When the (11-20) surface of MgZnO2 [R3m] (9.8 Å film) is calculated with PBE, the mean distance to the closest neighbouring atom is 1.945 angstrom, the extent of the slab's atomic coordinates along the surface normal is 8.204 angstrom and the smallest interatomic separation is 1.866 angstrom.

When YInN$_{2}$(100) [P4/nmm] (6.9 Å film) is calculated with PBE, the mean distance to the closest neighbouring atom is 2.258 angstrom, the extent of the slab's atomic coordinates along the surface normal is 5.025 angstrom and the smallest interatomic separation is 2.251 angstrom.

We ran PBEsol on the (001) surface of RhSn [P213] (10.3 Å film) and found that its mean distance to the closest neighbouring atom is 2.641 angstrom, its extent of the slab's atomic coordinates along the surface normal is 8.646 angstrom and its smallest interatomic separation is 2.599 angstrom.

We ran PBE on the (100) surface of TiVGeSi3 [C2] (4.2 Å film) and found that its mean distance to the closest neighbouring atom is 2.515 angstrom, its extent of the slab's atomic coordinates along the surface normal is 2.752 angstrom and its smallest interatomic separation is 2.501 angstrom.